[PBEsol] TaRh3B in Pm-3m: ΔE_f = -0.29 eV/atom
[PET-MAD-S 1.6 (machine-learned potential)] Mg4CdHgSn2Se8 in Pm: ΔE_f = -0.91 eV/atom
[OFR2] Ni2MnNb in I4/mmm (remark: doubtful: it includes the strain energy of another functional's geometry): ΔE_f = -0.18 eV/atom
[PET-OMat-S (machine-learned potential)] Ni7Ti2 in Fmmm: ΔE_f = -0.33 eV/atom
[HSE06] Sr4Sb2S in I4/mmm: ΔE_f = -1.41 eV/atom
[MS-B86bl] V2CrTe6 in C2/m (remark: doubtful: it includes the strain energy of another functional's geometry): ΔE_f = -0.32 eV/atom
[MACE-MPA-0 (machine-learned potential)] Al5N2PAs2 in R3m: ΔE_f = -0.57 eV/atom
[PBEsol] ZrCu in Cmcm: ΔE_f = -0.14 eV/atom
[HSE06] ZnRh7 in Fm-3m: ΔE_f = -0.14 eV/atom
[PBEsol] PbSc4AsTe2 in P2/m: ΔE_f = -1.07 eV/atom
[LDA] Bi2LuY in P4/mmm: ΔE_f = -0.89 eV/atom
[r2SCAN] AuCaBa2 in Pmmn: ΔE_f = -0.38 eV/atom
[PBEsol+D3(BJ)] Ga4Al2SbPAs4 in Cm (remark: doubtful: it includes the strain energy of another functional's geometry): ΔE_f = -0.25 eV/atom
[PBEsol] Sn3PdNi3 in Cm: ΔE_f = -0.24 eV/atom
[r2SCAN] Mn2CaK2Te4 in Cm: ΔE_f = -1.19 eV/atom
[MACE-MPA-0 (machine-learned potential)] Ga2Cu3Ni3 in Pmmm: ΔE_f = -0.22 eV/atom
[LDA] Tl2IrAsO8 in Cmmm (remark: doubtful: it includes the strain energy of another functional's geometry): ΔE_f = -1.01 eV/atom
[LDA] Hg2Au2Ca3Sb4 in P-3m1 (remark: doubtful: it includes the strain energy of another functional's geometry): ΔE_f = -0.60 eV/atom
[PBEsol] W2Ti3Hf2N7 in R3m: ΔE_f = -1.35 eV/atom
[r²SCAN+D3(BJ)] Sc2BiSbTe6 in Cm: ΔE_f = -0.81 eV/atom
[PET-MAD-S 1.6 (machine-learned potential)] Al3B3N5P in Cm (remark: doubtful: it includes the strain energy of another functional's geometry): ΔE_f = -0.75 eV/atom
[PET-OMat-S (machine-learned potential)] PbTh in Pm-3m: ΔE_f = -0.18 eV/atom
[PBEsol] PtV3N in Pm-3m: ΔE_f = -0.90 eV/atom
[PBEsol] Y2PrMg5 in I4/mmm: ΔE_f = -0.04 eV/atom
[r²SCAN+D3(BJ)] C36H30O6 in P-1 (remark: doubtful: the cell isn't fully relaxed): ΔE_f = -0.13 eV/atom
[SCAN+rVV10] Sc5AsS4 in Immm: ΔE_f = -2.06 eV/atom
[r2SCAN] CuAuS in Cmcm: ΔE_f = -0.16 eV/atom
[TM] ZnAu2Mg3 in Cmmm (remark: doubtful: it includes the strain energy of another functional's geometry): ΔE_f = -0.35 eV/atom
[PET-OMat-S (machine-learned potential)] MnPd5 in Amm2: ΔE_f = -0.16 eV/atom
[LDA] Au2PtAl3 in P4/mmm: ΔE_f = -0.54 eV/atom
[MS-B86bl] Al3AuNi4 in P4/mmm (remark: doubtful: it includes the strain energy of another functional's geometry): ΔE_f = -0.55 eV/atom
[PBEsol] LaLiSe2 in R-3m: ΔE_f = -1.71 eV/atom